Within DFT (PBEsol), the (100) surface of Co2Pd (Immm) (5.2 Å film) is found to have a total magnetic moment per atom of 1.37 Bohr magnetons per atom.